DFT results

With r2SCAN, we obtain for Rb2Pb4O7 (P-1, No. 2) an elastic constant (C24) of 0.3 GPa, an elastic constant (C25) of -0.2 GPa, an elastic constant (C26) of -0.1 GPa, an elastic constant (C34) of 0.9 GPa, an elastic constant (C35) of 0.6 GPa and an elastic constant (C36) of 0.3 GPa.
With r2SCAN, we obtain for TiTaFeRu (F-43m, No. 216) a mean Bader charge (Ti) of 1.40 e, a mean Bader charge (Ta) of 0.93 e, a mean Bader charge (Fe) of -0.67 e and a mean Bader charge (Ru) of -1.66 e.
Calculations on K2MgV2O7 (P42/mnm, No. 136) with r2SCAN yield an electron mass (in the ab plane) of 24 m_e.
With r2SCAN+rVV10, we obtain for Rb6SeI2Cl2 (C2/m, No. 12) an energy above hull of 63 meV/atom, a cohesive energy of 2.93 eV/atom, a density of 2.98 g/cm³ and a formation energy with spin-orbit coupling of -1.728 eV/atom.
With HSE06, we obtain for Pb4SeBr6 (Imm2, No. 44) a calculated band gap of 2.73 eV. Measurements on Pb4SeBr6 (Imm2) find an optical gap of 1.6 eV (reflection spectra).
Calculations on Tl2InVCl6 (P-1) with HSE06 yield a calculated band gap of 1.99 eV.
Calculations on SrGaBi (Pnma, No. 62) with r2SCAN+rVV10 yield a plasma frequency of 1.10 eV, a rms Fermi velocity of 4.37 ×10⁵ m/s, a resistivity times mean free path of 198 ×10⁻¹⁶ Ω m², a lowest plasma frequency of 0.65 eV, a highest plasma frequency of 1.58 eV and a resistivity times mean free path along best axis of 104 ×10⁻¹⁶ Ω m².
With r2SCAN, we obtain for TiPt4Zn3 (Pmma) a nearest neighbours (Pt–Zn) of 2.68 Å and a nearest neighbours (Ti–Pt) of 2.69 Å.